The (100) surface of Si3C in Pmn21 (6.7 Å film) was studied in DFT-PBEsol, where its surface energy per unit area equals 1.43 J/m².
Within HSE06@PBE, the (110) surface of Si3C2Ge in C2221 (13.7 Å film) is found to have an E_vac − E_CBM of 3.86 eV.
Within DFT-PBE, trigonal AlSc₂Ga₃N₆ in P31m (remark: doubtful) is found to have a hole conductivity effective mass (directional harmonic mean) of 3.402 mₑ.
The (100) surface of LiCuO2 in C2/m (12.5 Å film) was studied in DFT-PBEsol, where its surface energy per unit area equals 0.25 J/m².
The (001) surface of rock-salt HfN in Fm-3m (11.2 Å film) was studied in DFT-PBE (remark: doubtful: it includes the strain energy of another functional's geometry), where its surface energy per unit area equals 1.44 J/m².
orthorhombic SnIn₂Au₂Sb in Amm2 was studied in MACE-MPA-0 (machine-learned potential), where its ΔEf equals -0.16 eV per atom.
monoclinic Cd₂PbSeTe₂ in Cm was studied in PET-MAD-S 1.6 (machine-learned potential), where its isotropic shear modulus μ (Hill approximation) equals 11.82 GPa, its Young's modulus E in the Hill approximation equals 31.46 GPa, its Poisson's ratio from the Hill-averaged bulk and shear moduli equals 0.331, its vL (polycrystal) equals 2.719 km s⁻¹, its transverse wave speed cT in a polycrystalline solid equals 1.368 km s⁻¹ and its Debye characteristic temperature from elastic data equals 141.6 K.
monoclinic Hg₂Mg₃S₂Te₃ in Cm was studied in SevenNet-0 (machine-learned potential), where its V/N equals 30.8 A^3/atom.
Experimentally, Co (P63/mmc) has a = 2.507 Å (hcp, bulk) and a density of 8.9 g/cm³ (α, hexagonal). Within DFT-PBEsol, α-Co in P6₃/mmc is found to have a unit cell dimension a of 2.454 Å, a lattice parameter c of 3.961 Å, a mass per unit volume of 9.472 g/cm^3, an average distance from each atom to its closest neighbor of 2.435 Å and a smallest interatomic separation of 2.435 Å.
rhombohedral BiSbSTe₂ in R3m was studied in MS2, where its electron band mass equals 0.17 mₑ.
Within DFT (LDA), a (110)-oriented film of Al (ca. 10 Å thick) is found to have a work function of 4.05 eV.
Within HSE03, the (110) surface of LiH in Fm-3m (12.6 Å film) is found to have an IP of 4.82 eV.
Within DFT (LDA), Ni6In2BiSb in P2 is found to have a density of electronic states g(E) within roughly 0.4 eV on either side of the Fermi level of 0.602 states/eV per atom.
trigonal Cs₃P₂Br₉ in P3̄m1 was studied in DFT-PBEsol, where its V/N equals 32.4 A^3/atom.
Within DFT-PBEsol, tetragonal NiCo₂Fe in P4/mmm is found to have a second-order elastic constant C11 of 372.8 GPa, a second-order elastic constant C12 of 112.7 GPa, a second-order elastic constant C13 of 163.2 GPa, a second-order elastic constant C33 of 297.9 GPa and a second-order elastic constant C44 of 128.2 GPa.
breithauptite (NiSb) in P6₃/mmc was studied in DFT-r2SCAN, where its density of electronic states g(E) within roughly 0.4 eV on either side of the Fermi level equals 0.482 states/eV per atom.